Calculated properties

Task: estimate the PBEsol result for tetragonal K2Na2OBr2 (space group I4/mmm).
Answer: mass per unit volume 2.568 g/cm^3, mean NN distance 2.490 angstrom, lattice parameter a 5.187 angstrom, length of lattice vector c 14.42 angstrom, ⟨dNN⟩ for K 2.593 angstrom and ⟨dNN⟩ for Na 2.207 angstrom

Task: estimate the PET-OMat-S (machine-learned potential) result for orthorhombic NiPtSi2 (nickel platinum silicide) (space group Pmn21).
Answer: E_f -0.55 eV atom⁻¹